1. Ti4Cu2O in Fd-3m: PBEsol+DMFT at 600 K with a fixed double counting magnetic-ion contribution to the states at the poorer edge of the DMFT gap (0 if there is no gap or a wide band sets it) 0.00 %
2. ScCo3B2 in P6/mmm, double counting: fixed, kelvin: 600: r2SCAN+DMFT at 600 K with a fixed double counting magnetic-ion contribution to the states at the poorer edge of the DMFT gap (0 if there is no gap or a wide band sets it) 0.00 %
3. FeNi4Ga6 in Immm, double counting: fixed, bands: pbesol, kelvin: 600: PBEsol+DMFT at 600 K with a fixed double counting magnetic-ion contribution to the states at the poorer edge of the DMFT gap (0 if there is no gap or a wide band sets it) 0.00 %
4. Ni2Pd9AgTe2 in P4/mmm, double counting: fixed, bands: pbesol, kelvin: 600: PBEsol+DMFT at 600 K with a fixed double counting magnetic-ion contribution to the states at the poorer edge of the DMFT gap (0 if there is no gap or a wide band sets it) 0.00 %